We ran r²SCAN+rVV10 on the reaction [C5H7O2]* + MoCl5 → Cl* + [C5H7O2]MoCl4* at a full inhibitor layer of acetylacetone (enol) (bound by Hacac + OH* → C5H7O2* + H2O; 3.3 per nm²) on amorphous HfO2 with 6.7 OH per 100 Å² of surface (1.19 nm² of surface per supercell) (remark: not checked against measurements; one patch of a glass that a learned potential made) and found that its apparent activation energy relative to the separated reactants is 0.48 eV and its E(adsorbed products) − E(separated reactants) is -0.13 eV.
When the reaction Mo(PhEt)2 → Mo(PhEt)* + PhEt (with further changes of bonds; Mo(PhEt)2 = bis(ethylbenzene)molybdenum) on dehydrated surface of amorphous SiO2 bearing strained, exposed Si centers and 1.4 free OH groups per square nanometer (1.45 nm² periodic slab, gas held at 10 Pa) is calculated with transition-state theory on optB88-vdW//r²SCAN+rVV10 (remark: r2SCAN+rVV10 missed its lab check on sticking probabilities; a lower path may exist; a spin crossing wasn't calculated; one patch of a glass that a learned potential made; other bonds change too; the path was followed in a higher electronic state; the saddle may be that of another motion; the slab has a lower form), the Arrhenius activation energy for reaction from the adsorbed state (250 °C) is 1.05 eV, the log10 of the first-order rate constant for reaction of the adsorbed species, in s⁻¹, at 250 °C is 3.8, the log10 kr (reverse reaction, kr in s⁻¹) at 250 °C is 3.7 and the log10 γ (γ = reaction probability per collision) at 250 °C is -3.7.
When the reaction [C6H5N]H* + Mn(iPr-amd)2 → [C6H5N]Mn(iPr-amd)* + HiPr-amd (Mn(iPr-amd)2 = bis(N,N'-diisopropylacetamidinato)manganese) at a full inhibitor layer of aniline (bound by aniline → C6H6N* + ½ H2; 4.5 per nm²) on bare TiN(100) (1.78 nm² cell, gas at 10 Pa) is calculated with transition-state theory on rev-vdW-DF2//r²SCAN+rVV10 (remark: not checked against measurements; a structure isn't fully relaxed; from a constrained structure, not a true saddle; with estimated vibrations), the Arrhenius activation energy for reaction from the adsorbed state (250 °C) is 5.45 eV, the log10 of the first-order rate constant for reaction of the adsorbed species, in s⁻¹, at 250 °C is -40.5 and the log10 γ (γ = reaction probability per collision) at 250 °C is -56.3.
When the reaction Cu-[C4H11Si]* + HfCl4 → Cu-HfCl3* + [C4H11Si]Cl at a full inhibitor layer of butylsilane (bound by SiH3(nBu) → SiC4H11* + ½ H2; 6.1 per nm²), less one molecule per cell, on clean copper (111) surface (1.48 nm² of surface per supercell) is calculated with optB88-vdW//r²SCAN+rVV10 (remark: not checked against measurements; from a constrained structure, not a true saddle), the apparent activation energy relative to the separated reactants is 1.96 eV and the Ea from the adsorbed state is 2.60 eV.
When the reaction [C4H11O3Si]H* + HfCp(NMe2)3 → [C4H11O3Si]Hf(C5H5)(NMe2)2* + HNMe2 (HfCp(NMe2)3 = (cyclopentadienyl)tris(dimethylamido)hafnium) at a full inhibitor layer of butyltrihydroxysilane (bound by Si(nBu)(OH)3 → SiC4H11O3* + ½ H2; 5.4 per nm²) on bare W(110) (1.48 nm² cell) is calculated with r²SCAN+rVV10 (remark: not checked against measurements; from a constrained structure, not a true saddle), the apparent activation energy relative to the separated reactants is 4.73 eV and the Ea from the adsorbed state is 5.28 eV.
We ran transition-state theory on optB88-vdW//r²SCAN+rVV10 on the reaction [C4H11O3Si]H* + HfCp(NMe2)3 → [C4H11O3Si]Hf(C5H5)(NMe2)2* + HNMe2 (HfCp(NMe2)3 = (cyclopentadienyl)tris(dimethylamido)hafnium) at a full inhibitor layer of butyltrihydroxysilane (bound by Si(nBu)(OH)3 → SiC4H11O3* + ½ H2; 5.1 per nm²) on clean ruthenium (0001) surface (1.57 nm² periodic slab, gas held at 10 Pa) (remark: not checked against measurements; from a constrained structure, not a true saddle; the final products' energy is unknown; with estimated vibrations) and found that its log10 of the net turnover frequency in s⁻¹ at 150 °C, neglecting competing reactions is -44.6, its log10 of the net turnover frequency in s⁻¹ at 250 °C, neglecting competing reactions is -37.4 and its log10 of the net turnover frequency in s⁻¹ at 350 °C, neglecting competing reactions is -32.5.